Simulation summary

formula	symmetry	case	observed	theory	remark	result
In6P2NAs3	P31m	-	-	GFN1-xTB (tight binding)	-	elastic stiffness constant C44 12.55 GPa; νH 0.361; Vickers hardness HV from an empirical formula 2.709 GPa; vL (polycrystal) 3.900 km/s; aggregate shear-wave velocity VS 1.817 km/s; Debye temperature from elastic constants 207.8 K
MoSeTe	P63mc	at 8 GPa	-	LDA	-	electron effective mass 0.41 m₀
YInGa2O6	R3	-	-	TASK	-	calculated smallest direct gap 3.884 eV
Cs2ClBr	P4/mmm	(001) in-plane biaxial strain of +3.6%, no out-of-plane cell relaxation	-	PBE+D3(BJ)	-	energy difference ΔE with respect to the unstrained lattice 10.52 meV per atom; average in-plane stress (σxx + σyy)/2 (tensile > 0) 1.210 GPa
Zr2InTe3	P-3m1	-	-	GGA-PBE	-	average volume per atom 29.0 Å3/atom
La3AlO6	R-3	-	-	vdW-DF-cx	doubtful: it includes the strain energy of another functional's geometry	E_f -3.39 eV/atom
cubic perovskite potassium nickel trifluoride	-	+1.5% isotropic strain within the (001) plane	-	SevenNet-l3i5 (machine-learned potential)	-	maximum zone-centre phonon frequency ω_max of the modelled cell 469.2 cm⁻¹; energy difference ΔE with respect to the unstrained lattice 2.794 meV per atom; average in-plane stress (σxx + σyy)/2 (tensile > 0) 2.147 GPa
huntite-type LaSc3B4O12	-	-	LaSc3B4O12 (monoclinic, C2/c): density 3.8 g/cm³ (single crystal, undoped)	GGA-PBE	-	lattice constant a 9.888 Å; unit-cell parameter c 8.054 Å; density 3.719 g/cm3; mean nearest-neighbor separation 1.543 Å
BaSrHfZrO6	Pmmm	-	-	GGA-PBE	-	average volume per atom 14.7 Å3/atom
Cd3Al	P4/mmm	at the lattice parameters of Ga3Al	-	PBE+SOC	-	electronic DOS in a window of about ±0.2 eV centered on the Fermi energy 0.367 states/eV per atom
MgZnSn2O6	R3	-	-	SevenNet-0 (machine-learned potential)	-	average volume per atom 11.8 Å3/atom
Li3Fe2CoO6	C2/m	-	-	PBE+U	-	maximum site-projected spin moment 4.280 μ_B
RbKAg2	Fm-3m	2 GPa	-	GGA-PBE	-	electronic DOS in a window of about ±0.2 eV centered on the Fermi energy 0.144 states/eV per atom
titanium nitride (TiN)	-	+1% isotropic strain within the (110) plane	-	GFN1-xTB (tight binding)	-	energy difference ΔE with respect to the unstrained lattice 2.594 meV per atom; average in-plane stress (σxx + σyy)/2 (tensile > 0) 3.815 GPa
In4GaAlN6	Cm	-	-	r²SCAN	-	electron effective mass 0.11 m₀
TiTa2NbO8	Immm	-	-	r²SCAN	-	lattice constant a 5.915 Å; b lattice parameter 6.802 Å; unit-cell parameter c 6.869 Å; density 7.579 g/cm3; mean nearest-neighbor separation 2.009 Å; minimum first-shell coordination distance d_min of Nb 2.025 Å